First-principles data

crystal, space group, functional, result
orthorhombic C5H9N2O8Tb, C2221, r2SCAN+rVV10, field gradient Vzz (N) -5.07 ×10²¹ V/m²; field gradient's asymmetry (N) 0.48; quadrupole coupling size (N) 2.51 MHz; highest NQR line (N) 2.18 MHz
tetragonal LaAgAuAl2, I-4m2, DFT (r2SCAN), field gradient Vzz (La) 1.80 ×10²¹ V/m²; field gradient's asymmetry (La) 0.00; quadrupole coupling size (La) 8.94 MHz; highest NQR line (La) 1.92 MHz; field gradient Vzz (Ag) -1.97 ×10²¹ V/m²; field gradient's asymmetry (Ag) 0.00
orthorhombic Y2MgRu2, Immm, DFT (r2SCAN), field gradient Vzz (Y) -4.14 ×10²¹ V/m²; field gradient's asymmetry (Y) 0.58; field gradient Vzz (Mg) 2.58 ×10²¹ V/m²; field gradient's asymmetry (Mg) 0.67; quadrupole coupling size (Mg) 12.4 MHz; highest NQR line (Mg) 3.46 MHz
hexagonal Y3Mg3AgAl2, P-62m, DFT (r2SCAN), field gradient Vzz (Y) -5.22 ×10²¹ V/m²; field gradient's asymmetry (Y) 0.68; field gradient Vzz (Mg) -0.07 ×10²¹ V/m²; field gradient's asymmetry (Mg) 0.66; quadrupole coupling size (Mg) 0.342 MHz; highest NQR line (Mg) 0.096 MHz